HSE06 run on β-Ga2O3 (space group C2/m), Al on Ga's site next to Li on Ga's site, charge 0, spin 1, on the Ga site with 4 O at a mean 1.84 Å and the Ga site with 6 O at a mean 2.00 Å, about C1 symmetry, nucleus: Li with 4 O at 1.84 to 1.98 Å, part of the defect, 1.96 Å from the atom with the most spin finished: A(⁷Li) principal value (smallest in magnitude) = -1.05 MHz, intermediate-magnitude principal component of the ⁷Li HFC tensor = -2.76 MHz, ⁷Li principal hyperfine coupling constant of largest magnitude = -5.38 MHz